Simulation summary

Formula & Symmetry & Case & Method & Remark & Result \\
\hline
Cl at the Σ9 (114)[1-10] symmetric tilt grain boundary in bcc Mo & - & most stable site, one solute atom per 0.84 nm² & r2SCAN & - & nearest Mo neighbor distance of the Cl solute 2.34 Å; net Bader charge of the Cl solute -0.90 e; Voronoi cell volume of the Cl solute 14.6 Å³ \\
dissociation of GeH₃I into GeH₂I and H in the gas phase & - & - & B2GP-PLYP-D3(BJ)//ωB97X-D3(BJ) & not checked against measurements & bond dissociation energy at 0 K 3.37 eV \\
gas-phase dissociative ionization e⁻ + n-C3F7OCH3 → CH3OCFCF2CF3⁺ + F + 2 e⁻ & - & parent molecule: heptafluoropropyl methyl ether & ωB97M-V//ωB97X-D3(BJ) & - & reaction threshold energy from thermochemistry at 0 K 12.54 eV \\
amorphous In-Ga oxide (In:Ga = 3:1) & - & O atom (bonded to 3 In; to 4 In without the defect; 3.30 Å from the defect) at an O vacancy (charge 0; the missing O was bonded to 2 In and 1 Ga; nearest metals Ga at 1.6 Å, In at 2.2 Å, In at 2.6 Å, Ga at 3.0 Å and In at 3.6 Å) & r2SCAN & such values missed their lab check; a learned potential made the glass & nuclear quadrupole coupling constant C_Q of ¹⁷O 3.43 MHz; asymmetry parameter η of the electric field gradient tensor 0.80 \\
MgCp2 adsorbed on amorphous InGaZnO4 with 6.9 OH per nm² & - & 0.86 intact molecules per nm² & HSE06-D3//r²SCAN+rVV10 & not checked against measurements; partly dissociated, with a bond stretched by over 18%; one small patch, and a learned potential made the glass; the surface is metastable, as it has a lower form; a bond of the surface opens & E_ads (negative for stable adsorption) -2.21 eV \\
amorphous Al₂O₃ surface at a coverage of 7.2 OH per nm² & - & surface Al atom (bonded to 5 O, and to O of the adsorbate; 2.0 Å below the adsorbate-free surface's top heavy atom) beside intact adsorbed MeCHO, areal coverage of 0.90 per square nanometer & r²SCAN ΔSCF on r²SCAN+rVV10 geometries & one small patch, and a learned potential made the glass; the surface is metastable, as it has a lower form; its calibration, in a metal, may not carry over; at best metastable, as a reacted form is lower & aluminum 2p3/2 ionisation energy referred to the adsorbate-free surface's vacuum level after calibration against a single measured line 79.87 eV \\
cyclo[CCHCHCHCHCH] adsorbed on Al-terminated Al3Ti(110) & - & - & rev-vdW-DF2 & - & shortest C-Al distance (adsorbate C, surface Al) 2.07 Å; maximum C–C bond distance in the adsorbate 1.42 Å \\
one Ni atom on free-standing monolayer h-BN with a single B vacancy whose 3 rim atoms are replaced by O & - & - & HSE06+rVV10 on r²SCAN+rVV10 geometries & the same calculation in r2SCAN+rVV10 missed its lab check & Eb at the lowest-energy site, relative to the free atom (positive = bound) 0.52 eV; energy of the lowest-energy site referenced to the adatom on the pristine sheet -0.28 eV \\
ethylcyclopentadienyl (EtCp) adlayer on Rh(111) & - & cell cross-section 1.01 nm^2 & rev-vdW-DF2 & not checked against measurements; a forced packing, past saturation & integral formation energy per adsorbate at 4.0 nm⁻², CH₄(g)/H₂(g) references 5.87 eV \\
β-Si₃N₄(0001) surface terminated with 6.0 NH₂ and 6.0 NH per nm² & - & band of the antisymmetric N-H stretch of weakly hydrogen-bonded NH2 bonded to Si (the lower in wavenumber of 2 such; one mode per cell) at the reacting site after the step Mo(CO)6 → Mo(CO)5* + CO, supercell cross-section 1.5 nm² & PBEsol & such values missed their lab check in r2SCAN+rVV10; the product may have lower forms & ω_harm 3497 cm⁻¹ \\
Dy2O3 & Ia-3 & interstitial B, with chemical potentials relative to the elements of 0 eV for B & r²SCAN with HSE06 band edges & a lower state may be missing; the guest's 4f shell is frozen; not checked against measurements & formation energy E_f of the defect with charge +3 for a Fermi level at the top of the valence band -8.52 eV; formation energy E_f of the defect with charge +1 for a Fermi level at the top of the valence band -0.82 eV; formation energy E_f of the defect with charge 0 for a Fermi level at the top of the valence band 3.69 eV; formation energy E_f of the defect with charge -1 for a Fermi level at the top of the valence band 8.60 eV \\
CpH adsorbed on Si-terminated NiSi2(111) & - & - & rev-vdW-DF2 & this method missed its lab check on binding energies & adsorption free energy in the harmonic approximation at 200 °C and 10 Pa -0.04 eV; adsorption free energy in the harmonic approximation at 300 °C and 10 Pa 0.24 eV; adsorption free energy in the harmonic approximation at 400 °C and 10 Pa 0.52 eV \\
bare Pt(111) & - & reaction MoOF4 → MoF4* + O*, 1.07 nm² cell & r²SCAN+rVV10 & its electronic state is in doubt & Mo–O separation at the saddle point for the bond that breaks 2.59 Å; lower bound on the imaginary frequency of the transition state 105 cm⁻¹ \\
the second intermediate in the aqueous cleavage of the Ge-O bond of Ge(OH)3-OGeH3 (a cluster model of GeO2) by H2O2 (keeping its O-O bond) & - & 3 further explicit waters, etchant at 1 mol/L, associative path; at this point: adduct & B3LYP-D4/C-PCM & - & germanium–oxygen separation along the bond to the leaving group 1.874 Å \\
6-atom Ru cluster on CH₃-terminated Si(111), with one CH₃ per top-layer Si atom & - & putative global minimum, unreacted with the surface & HSE06+D3(BJ)//r²SCAN+rVV10 & the same calculation in r2SCAN+rVV10 missed its lab check; the program warned about an electronic state & binding energy per atom relative to free atoms (positive = bound) 2.79 eV \\
wurtzite AlN co-doped with Zn (16.7% of cation sites) and V (8.33% of cation sites) & - & cell and ions relaxed to zero stress, single Al₃₆Zn₈V₄N₄₈ SQS cell & r2SCAN & the same calculation in r2SCAN+rVV10 missed its lab check; the gap is narrow, which makes responses unsure & thickness-mode electromechanical coupling coefficient kt² 4.8 % \\